CH₄* on rutile TiO₂(110) chlorinated with 2.6 on-top and 2.6 bridging Cl per nm², molecularly adsorbed at 0.87 per nm² | r2SCAN+rVV10 | shortest H-Ti bond length between adsorbate and surface 2.51 angstrom | largest C-H bond length change upon adsorption 0.008 angstrom